Computed values

Compound & Symmetry & System & Method & Remark & Result & experimental value \\
\hline
hexagonal Co4GeTi & P-6m2 & - & PBE & - & magnetization M 0.16 μ_B/atom & - \\
α-GaAsO4 & - & - & PBE & - & formation energy from the elements -1.41 eV per atom & formation enthalpy = -240.6 kcal/mol (298 K) \\
Cd3SeTe2 & I-4m2 & +0.8% biaxial strain in the (001) plane & MACE-MPA-0 (machine-learned potential) & - & strain energy 0.451 meV per atom; average in-plane normal stress (+ tensile, − compressive) 0.260 GPa & - \\
wurtzite CdO & P63mc & +1% biaxial strain in the (11-20) plane & PBEsol & - & lattice strain Δd/d_0 of the (11-20) planes -1.428 % & - \\
tetragonal NbBr5 & I4/m & - & PBE+D3(BJ) & doubtful & direction-averaged hole mass m_h (harmonic mean) 1.911 mₑ & - \\
cubic AlBiO3 & - & - & PBEsol & - & formation energy from the elements -2.10 eV per atom & - \\
trigonal VSnSe4 & P-3m1 & - & r2SCAN+rVV10 & - & magnetization M 0.18 μ_B/atom & - \\
monoclinic ordered Zr0.25Ti0.75O2 & P2 & uniaxial strain ∥ [001]: -0.8% & PBE & - & computed smallest direct gap 2.814 eV & - \\
NiCo2Al2 & P3m1 & - & MACE-MPA-0 (machine-learned potential) & - & cell volume per atom 13.2 Å^3/atom & - \\
triclinic LuAg2GaO4 & P1 & - & PBEsol0 & - & computed E_gap 3.21 eV & - \\
HfSSe & - & sheet & PET-OMat-S (machine-learned potential) & - & average in-plane Young's modulus of the sheet 69.06 N/m & - \\
rhombohedral BiSb3Se3Te3 & R3m & uniaxial strain ∥ [100]: -1.6% & PBE+D3 & - & strain energy 1.451 meV per atom; uniaxial stress (+ tensile, − compressive) -0.896 GPa & - \\